First-principles data

SiC(10-10) (space group P6_3/mmc), thickness t = 4.9 Å by non-SCC DFTB (tight binding) → surface energy 1.4 J/m² [measured: SiC (phase not stated): mean surface energy 2.8 J/m² (ceramic)]